Cr4Mo3V2 (10-10) surface in P-3m1, 14.5 Å slab by SCAN+rVV10 → density of states within about 0.2 eV of the Fermi level 0.641 states/eV per atom
AlGa7S3Se5 in P3m1, neutral V(Se) (site 1 of 5), 48-atom supercell by HISS → calculated widest gap near the Fermi level 1.457 eV, calculated gap between filled and empty levels 1.457 eV
Cu2GaLa2 in C2/m, Au(Cu), 1 in every 14 substituted by r²SCAN+D4 → density of states within about 0.4 eV of the Fermi level 0.799 states/eV per atom
Cd3Zn2Se2Te3 in Imm2, (100) surface, 6.5 Å film by PET-OMat-S (machine-learned potential) → surface energy 0.2 J/m2
InLaY2 (100) surface in I-4m2, 7.1 Å slab by DFT-PBEsol → density of states within about 0.2 eV of the Fermi level 1.621 states/eV per atom
LaPt2Zn2 in I4/mmm by MS-PBEl → density of states within about 0.4 eV of the Fermi level 0.443 states/eV per atom
AsCr3Hf3P2 in P-62m by DFT-r2SCAN → formation energy -0.8 eV/atom
HfS8TaV2 in P2/m by r²SCAN+D3(BJ) → volume 19 Å³/atom